* KYS$_2$(10$\bar{1}$4) grown on PbS(100): r²SCAN+rVV10 with HSE06 band edges hole barrier from KYS$_2$ into PbS -1.66 eV, electron barrier from PbS into KYS$_2$ 1.15 eV